Simulation summary

When Ga on Si's site next to N on Si's site in diamond cubic Si [Fd-3m] (in its lowest form at each charge) is calculated with DD-r2SCAN, the defect relaxation volume for q = 0 is -17.9 Å³, the formation energy sensitivity to equibiaxial tensile strain in the (001) plane for the defect with charge 0, ∂E_form/∂ε is 140 meV/%, the strain sensitivity of the defect formation energy under [110] uniaxial tensile stress, signed minimum over orientations (q = 0) is 38 meV/% and the strain sensitivity of the defect formation energy under [110] uniaxial tensile stress, signed maximum over orientations (q = 0) is 93 meV/%.

When Al on La's site in hexagonal La2O3 [P-3m1] (in its lowest form at each charge) is calculated with r2SCAN (remark: not checked against measurements), the relaxation volume of the defect with charge -1, electron chemical potential at the VBM is -2.7 Å³ and the relaxation volume for q = -1, E_F at the CBM is -3.0 Å³.